First-principles data

PET-OMAD-S (machine-learned potential) gives LaCN2Br in P2_1/m a cell volume per atom of 16.8 Å3/atom.